Computed values

Compound  Symmetry  System  Theory  Result
(010)-oriented AgCdInS3 surface  Cm, no. 8  8.1-Å-thick slab  HISS  ionization potential 6.8 eV
Zn2HfO4  C2/m, no. 12  substitutional Sb impurity at the Zn site (Sb_Zn), 1 in every 10 substituted  r2SCAN+D3(BJ)-ATM  substitution energy 3.2 eV
(100)-oriented Hg3ZnSe4 surface  I-42m, no. 121  12.0-Å-thick slab  HSE06 hybrid DFT  theoretical smallest direct gap 1.373 eV
Pd3Au2Al  C2/m, no. 12  neutral Au vacancy (V_Au) (site 3 of 3), periodic cell with 36 atoms  BLYP  density of states within about 0.4 eV of the Fermi level 0.288 states/eV per atom